Formula & Space group & Theory & SOC-induced valence-band spin splitting [meV] & Spin-splitting coefficient αVB [eV Å] & Conduction-band spin splitting [meV] & Spin-splitting coefficient α for conduction electrons [eV Å] \\
\hline
Ca₅Ge₂Te₂ & #64 & r2SCAN+SOC & 0.00 & 0.00 & 0.00 & 0.00 \\
SrZr₄(PO₄)₆ & #148 & r2SCAN+SOC & 0.00 & 0.00 & 0.00 & 0.00 \\
Ag₂Se & #63 & r2SCAN+SOC & 0.00 & 0.00 & 0.00 & 0.00 \\
RbAg₃Se₂ & #12 & r2SCAN+SOC & 0.00 & 0.00 & 0.00 & 0.00 \\